Zr in place of one Si atom in the top plane of the Si-terminated NiSi2(111) surface was studied in r²SCAN+rVV10 on rescaled rev-vdW-DF2 geometries (remark: the same calculation in rev-vdW-DF2 missed its lab check on pure metals), where its E_f(Zr_Si) with respect to solid Zr and Si equals 0.10 eV and its energy of segregation from the corresponding site 4.6 Å deep to this site (negative if favorable) equals -0.33 eV.
Pt(111) with one Pt atom 4.6 Å below the surface replaced by As was studied in BEEF-vdW on rescaled rev-vdW-DF2 geometries (remark: the same calculation in rev-vdW-DF2 missed its lab check on pure metals), where its E_subst for As replacing Pt, with μ(As) = E(AsH3, gas) − (3/2)E(H2, gas) and μ(Pt) = E(solid Pt) per atom equals -0.86 eV.
the (10-10) face of ruthenium with one zinc atom incorporated substitutionally in its first atomic layer was studied in r²SCAN+rVV10 on rescaled rev-vdW-DF2 geometries (remark: the same calculation in rev-vdW-DF2 missed its lab check on pure metals), where its E_f(Zn_Ru) with respect to solid Zn and Ru equals -1.05 eV and its energy of segregation from the corresponding site 4.6 Å deep to this site (negative if favorable) equals -1.48 eV.
Within DFT (r2SCAN), Al substituted at the Ta position in non-crystalline Ru50Ta50 (mean over sites) (remark: not checked against measurements; a learned potential made the glass; only 2 sites gave a value) is found to have a substitutional defect formation energy (bulk Al and bulk Ta reservoirs) of -0.26 eV.
one Sn-for-Si substitution 2.5 Å deep in tetragonal WSi2(112) with Si termination was studied in RPBE on rescaled rev-vdW-DF2 geometries (remark: the same calculation in rev-vdW-DF2 missed its lab check on pure metals), where its E_f(Sn_Si) with μ_Sn from solid α-Sn and μ_Si from solid Si equals 2.48 eV and its energy of segregation from the corresponding site 4.4 Å deep to this site (negative if favorable) equals 0.30 eV.
Within r²SCAN+rVV10 on rescaled rev-vdW-DF2 geometries, As in place of one N atom in the top plane of the TiN(100) surface (As relaxes off the site) (remark: the same calculation in rev-vdW-DF2 missed its lab check on pure metals) is found to have a substitution energy (As taken from gaseous AsH3 minus 3/2 H2, N returned to gaseous NH3 minus 3/2 H2) of -0.61 eV.
Al in place of one Ni atom 2.1 Å below the Al/Ni-terminated NiAl(110) surface was studied in r²SCAN+rVV10 on rescaled rev-vdW-DF2 geometries (remark: the same calculation in rev-vdW-DF2 missed its lab check on pure metals), where its substitution energy of Al for Ni relative to solid Al and ferromagnetic bulk Ni equals 1.26 eV and its energy of segregation from the corresponding site 4.2 Å deep to this site (negative if favorable) equals -0.43 eV.
Within rev-vdW-DF2, Ti(0001) with one Ti atom 4.5 Å below the surface replaced by Hf (remark: this method missed its lab check on pure metals; magnetic, but relaxed without spin) is found to have an E_f(Hf_Ti) with respect to solid Hf and Ti of 0.12 eV.